{"formula": "AlTaO4 (aluminum tantalate)", "sg": "C2/c", "case": "(010) slab, 15.0-Å-thick slab", "xc": "DFT-PBE", "remark": "doubtful: it includes the strain energy of another functional's geometry", "specific surface energy [J m-2]": 1.51}
{"formula": "gamma-lithium metaborate", "case": "(110) slab, 6.0-Å-thick slab", "xc": "PW91", "remark": "doubtful: it includes the strain energy of another functional's geometry", "specific surface energy [J m-2]": 0.68}
{"formula": "TiW2", "sg": "Fmmm", "case": "(100) slab, 9.5-Å-thick slab", "xc": "DFT-PBEsol", "remark": "doubtful: it includes the strain energy of another functional's geometry", "specific surface energy [J m-2]": 3.37}
{"formula": "Pt2Mo-type VNi2", "sg": "Immm", "case": "(100) surface, 7.5 Å film", "xc": "MEAM (force field)", "specific surface energy [J m-2]": 2.41}
{"formula": "ordered Hf0.2Ti0.8N", "sg": "I4/m", "case": "(001) slab, 8.7-Å-thick slab", "xc": "DFT-PBEsol", "remark": "doubtful: it includes the strain energy of another functional's geometry", "specific surface energy [J m-2]": 1.67}
{"formula": "TiMoC2", "sg": "R-3m", "case": "(11-20) slab, 4.5-Å-thick slab", "xc": "SevenNet-0 (machine-learned potential)", "specific surface energy [J m-2]": 2.99}
{"formula": "scheelite-type zirconium germanate", "case": "(001) slab, 13.2-Å-thick slab", "xc": "rigid-ion Morse (force field)", "specific surface energy [J m-2]": 1.47}
{"formula": "W3Mo", "sg": "R-3m", "case": "(0001) surface, 3.7 Å film", "xc": "DFT (r2SCAN)", "remark": "doubtful: it includes the strain energy of another functional's geometry", "specific surface energy [J m-2]": 3.57}
{"formula": "rock-salt magnesium oxide", "case": "(110) slab, 17.9-Å-thick slab", "xc": "PBE+D3", "remark": "doubtful: it includes the strain energy of another functional's geometry", "specific surface energy [J m-2]": 2.62, "measured": "MgO (Fm-3m): mean surface energy = 1.2 J/m² (298 K)"}
{"formula": "ordered Cd0.75Zn0.25Te", "sg": "Cm", "case": "(010) slab, 6.8-Å-thick slab", "xc": "DFT (r2SCAN)", "remark": "doubtful: it includes the strain energy of another functional's geometry", "specific surface energy [J m-2]": 0.25}
{"formula": "InGaO3", "sg": "R3c", "case": "(11-20) slab, 7.9-Å-thick slab", "xc": "DFT-PBEsol", "specific surface energy [J m-2]": 1.28}
{"formula": "vacancy-ordered double perovskite cesium hexachloromolybdate(IV)", "sg": "Fm-3m", "case": "(111) slab, 6.1-Å-thick slab", "xc": "DFT (r2SCAN)", "remark": "doubtful: it includes the strain energy of another functional's geometry", "specific surface energy [J m-2]": 0.07}
{"formula": "B20 manganese monosilicide", "sg": "P213", "case": "(001) slab, 4.5-Å-thick slab", "xc": "DFT (LDA)", "remark": "doubtful: it includes the strain energy of another functional's geometry", "specific surface energy [J m-2]": 2.46}
{"formula": "TaWN2", "sg": "P3m1", "case": "(11-20) surface, 9.1 Å film", "xc": "MACE-MPA-0 (machine-learned potential)", "specific surface energy [J m-2]": 0.99}
{"formula": "RbGeCl3", "sg": "P21/m", "case": "(100) surface, 21.9 Å film", "xc": "PBE+D3(BJ)", "remark": "doubtful: it includes the strain energy of another functional's geometry", "specific surface energy [J m-2]": 0.23}
{"formula": "rock-salt yttrium monoselenide", "sg": "Fm-3m", "case": "(001) slab, 11.4-Å-thick slab", "xc": "DFT-PBEsol", "specific surface energy [J m-2]": 0.53}
{"formula": "In2Al2S5O", "sg": "C2", "case": "(100) slab, 4.5-Å-thick slab", "xc": "DFT-PBE", "remark": "doubtful: it includes the strain energy of another functional's geometry", "specific surface energy [J m-2]": 0.40}
{"formula": "NiCuAl2", "sg": "P4/mmm", "case": "(110) slab, 8.2-Å-thick slab", "xc": "PET-OMat-S (machine-learned potential)", "specific surface energy [J m-2]": 1.26}
{"formula": "ordered Ta0.25Nb0.75", "sg": "Fm-3m", "case": "(110) slab, 7.0-Å-thick slab", "xc": "DFT-PBEsol", "remark": "doubtful: it includes the strain energy of another functional's geometry", "specific surface energy [J m-2]": 2.43}
{"formula": "wurtzite CuCl", "sg": "P63mc", "case": "(11-20) surface, 3.8 Å film", "xc": "PW91", "specific surface energy [J m-2]": 0.12}
{"formula": "NiAg", "sg": "P-6m2", "case": "(11-20) slab, 5.4-Å-thick slab", "xc": "DFT (r2SCAN)", "specific surface energy [J m-2]": 1.22}
{"formula": "rock-salt lead selenide", "case": "(001) slab, 18.3-Å-thick slab", "xc": "DFT-PBEsol", "specific surface energy [J m-2]": 0.25}
{"formula": "B2NP", "sg": "P3m1", "case": "(11-20) slab, 7.2-Å-thick slab", "xc": "DFT-PBEsol", "specific surface energy [J m-2]": 0.18}
{"formula": "AgCrTe2", "sg": "P-3m1", "case": "(11-20) surface, 4.2 Å film", "xc": "PET-OMat-S (machine-learned potential)", "specific surface energy [J m-2]": 0.20}
{"formula": "Ca2PbO4 (calcium plumbate)", "sg": "Pbam", "case": "(010) slab, 9.9-Å-thick slab", "xc": "PET-OMAD-S (machine-learned potential)", "specific surface energy [J m-2]": 1.07}
{"formula": "half-Heusler ZrNiSn", "sg": "F-43m", "case": "(110) surface, 4.3 Å film", "xc": "DFT-PBEsol", "specific surface energy [J m-2]": 1.89}
{"formula": "NaSbSSe", "sg": "R3m", "case": "(11-20) slab, 10.2-Å-thick slab", "xc": "DFT (r2SCAN)", "remark": "doubtful: it includes the strain energy of another functional's geometry", "specific surface energy [J m-2]": 0.34}
{"formula": "Fe3Co2Ni", "sg": "Cmmm", "case": "(100) slab, 5.7-Å-thick slab", "xc": "DFT-PBE", "remark": "doubtful: it includes the strain energy of another functional's geometry", "specific surface energy [J m-2]": 2.58}
{"formula": "B2 nickel monoaluminide", "sg": "Pm-3m", "case": "(110) slab, 16.2-Å-thick slab", "xc": "optB86b-vdW", "remark": "doubtful: it includes the strain energy of another functional's geometry", "specific surface energy [J m-2]": 1.83}
{"formula": "hexagonal zinc telluride", "sg": "P63mc", "case": "(11-20) slab, 8.7-Å-thick slab", "xc": "rev-vdW-DF2", "remark": "doubtful: it includes the strain energy of another functional's geometry", "specific surface energy [J m-2]": 0.34, "measured": "ZnTe (F-43m): surface energy = 0.56 J/m² ((110) face, fracture energy, fracture experiments)"}
{"formula": "TiAlO3", "sg": "R3c", "case": "(11-20) surface, 7.4 Å film", "xc": "MACE-MPA-0 (machine-learned potential)", "specific surface energy [J m-2]": 1.20}
{"formula": "CoB (cobalt monoboride)", "sg": "Pnma", "case": "(001) slab, 3.9-Å-thick slab", "xc": "DFT-PBE", "specific surface energy [J m-2]": 3.01}